DFT results

Compound, Functional, Remark, Calculated Eg (Tauc) [eV]
"non-crystalline germanium-silicon-selenium (45 at.% Ge, 18 at.% Si and 37 at.% Se)", r²SCAN with HSE06's shift, "a learned potential made the glass; this method failed a lab check: Tauc gap, between like materials", 1.022